crystal & symmetry & method & result \\
\hline
YOsB2 & Pnma & r2SCAN & interband ε2 (3 eV) 12; interband ε2 (5 eV) 9.7 \\
HoMoC$_2$ & No. 62 & r2SCAN & states at the Fermi level 0.34 per eV per atom \\